First-principles data

Formula	Space group	System	Theory	Root-mean-square displacement of Nb along one axis at 298 K by r2SCAN [Å]
Nb4SnC2	Cmcm, no. 63	element: Nb	r²SCAN, harmonic	0.064